initially clean InP(110) after adsorption of 12.2 O atoms per nm², simulation cell with a 1.47 nm² cross-section parallel to the surface / rev-vdW-DF2//r²SCAN+rVV10 (remark: a rebuilt layer, which a real surface needn't reach; r2SCAN+rVV10 missed its lab check on level shifts) / vacuum-level shift ΔE_vac from the unmodified surface, with the slab-interior potential as reference: 0.39 eV
initially bare tetragonal SrTiO3(001), SrO-ended, after adsorbing 5.0 HBr per nm², 1.21 nm² cell / RPBE//r²SCAN+rVV10 (remark: a rebuilt layer, which a real surface needn't reach) / vacuum-level shift ΔE_vac from the unmodified surface, with the slab-interior potential as reference: 2.85 eV